r2SCAN predicts that tetragonal (P42/nmc) ZrO2 with La on 12.5% of the cation sites and Ta on 12.5% of the cation sites (stress-free, one quasi-random Zr24La4Ta4O64 cell) (remark: the same calculation in r2SCAN+rVV10 missed its lab check; the tetragonal cell is distorted, and is tetragonal only on average) has a mean static relative permittivity at constant strain of 44.9, a minimum principal static dielectric constant (clamped, constant strain) of 25.1, a middle eigenvalue of the static dielectric tensor at fixed strain of 45.2 and a largest eigenvalue of the static dielectric tensor at fixed strain of 64.4.
r2SCAN+rVV10 predicts that SiPh(OMe)3 adsorbed on amorphous SiO2 with 4.1 Si-CH3 per nm² (non-dissociative adsorption, θ = 0.69 nm⁻²) (remark: one small patch, and a learned potential made the glass) has a substrate deformation energy E$_{def}$,sub of 0.02 eV, a ΔE$_{def}$ of the adsorbate of 0.02 eV, an interaction energy of the strained adsorbate and surface in the distortion/interaction analysis of -0.89 eV and a dispersion component of the adsorption energy from the nonlocal correlation functional of -0.64 eV.
rev-vdW-DF2//r2SCAN+rVV10 gives the reaction Si2H6(g) → SiH3* + SiH3* (dissociative adsorption; the two halves go to facing atoms of two dimer rows) at whichever two nearby dimer atoms give the lowest path (bare Si and bare Si) on clean Si(001)-(2×1) surface, ε$_{xx}$ = ε$_{yy}$ = −1.5% (slab model with a 2.29 nm² lateral cell) (remark: not checked against measurements; a state with two lone dangling bonds may have a lower, spin-polarized form) a reaction energy with the separated reactants as the zero of energy, to the product of -1.75 eV.
rev-vdW-DF2 predicts that CH$_3$N(ads) → CH$_3$(ads) + N(ads) on NiSi(111) with mixed Ni/Si termination (remark: not checked against measurements) has a reaction energy at infinite separation of the adsorbed species of -0.44 eV.
r2SCAN+rVV10 gives tetragonal (P42/nmc) Hf$_{0.5}$Zr$_{0.5}$O$_2$ co-doped with 6.25 at.% Y and 6.25 at.% Ta (cation basis) (Hf$_{14}$Zr$_{14}$Y$_2$Ta$_2$O$_{64}$ SQS supercell, one configuration, matched to the polar phase's (001) plane at -2% biaxial strain, own lowest-energy orientation) a ⟨Z*⟩ of Y of 4.01 e, a ⟨Z*⟩ of Hf of 5.32 e, a ⟨Z*⟩ of Zr of 5.40 e, a ⟨Z*⟩ of Ta of 6.12 e and a ⟨Z*⟩ of O of -2.66 e.
r2SCAN-D4//PBE0-D3(BJ) predicts that the gas-phase reaction ScCl2(SH) → ScCl2 + SH (remark: not checked against measurements) has an enthalpy of bond dissociation at 298 K of 382.8 kJ mol⁻¹.
r2SCAN-D4/SMD//B3LYP-D4 predicts that the aqueous cleavage of the Ga-N bond of Ga(OH)2(H2O)-NHGa(OH)2(H2O) (a cluster model of GaN) by NH3 (3 further explicit waters, etchant at 1 mol/L, a path on which the metal first binds the new group) (remark: this method missed its lab check; the change with temperature is unreliable; the metal has fewer neighbors than in many solids, so may react far more easily than its film; the metal may hold too few waters; ωB97M-V's barriers on metals are below measured ones; forms with a further bridge, which can be much lower, were left out) has a per-bond log10 TST rate (rate in s⁻¹) for 1 M etchant at T = 80 °C of 4.5.
rev-vdW-DF2//r2SCAN+rVV10 predicts that the reaction [C7H18NSi]* + Hf(NMe2)4 → NMe2* + [C7H18NSi]Hf(NMe2)3* (Hf(NMe2)4 = tetrakis(dimethylamido)hafnium) at a full inhibitor layer of (diethylamino)trimethylsilane (bound by SiMe3(NEt2) → SiC7H18N* + ½ H2; 2.0 per nm²) on pristine W(110) (1.48 nm² of surface per supercell) (remark: not checked against measurements; an unconfirmed saddle) has an apparent barrier (transition state vs. separated reactants) of 1.81 eV.
r2SCAN+rVV10//rev-vdW-DF2 predicts that the reaction 1/2 [RhCl(CO)2]2(g) + 1/6 B2H6(g) → Rh(s) + 1/3 BCl3(g) + 2 CO(g) + 1/2 H2(g) (remark: this method missed its lab check, putting depositions too far uphill) has an electronic energy of reaction of 1.30 eV, a Gibbs free energy of reaction at 200 °C and 1 bar partial pressure of each gas of -0.27 eV, a Gibbs free energy of reaction at 300 °C and 1 bar partial pressure of each gas of -0.56 eV and a Gibbs free energy of reaction at 400 °C and 1 bar partial pressure of each gas of -0.84 eV.
r2SCAN+rVV10//rev-vdW-DF2 gives Ru(dmbd)(CO)3 adsorbed on Ru(0001) precovered with 0.6 dmbd per nm² (1.59 nm² cell, dmbd: 2,3-dimethylbutadiene) (remark: the same calculation in rev-vdW-DF2 missed its lab check on clean surfaces; a ligand is bound by another atom than usual; an adsorbed state may be short-lived) a change in adsorption energy relative to the clean surface (positive = weaker binding) of 0.07 eV.
r2SCAN predicts that Ta at a substitutional site in cubic Cu (copper) (Fm$\bar{3}$m) (supercell, N$_{sites}$ = 108) has a local magnetic moment on Ta of 0.00 μ_B.
rev-vdW-DF2//r2SCAN+rVV10 gives the reaction Hf* + F* + Hacac(g) → Hf(acac)* + HF(g) at a top Hf atom (originally bonded to 5 F and 1 O) on amorphous HfO2 with 6.7 F per nm² (1.19 nm² cell) (remark: not checked against measurements; a state may be metastable; one patch of a glass that a learned potential made; the surface is metastable, as it has a lower form) a reaction energy of the ligand uptake step of -0.33 eV.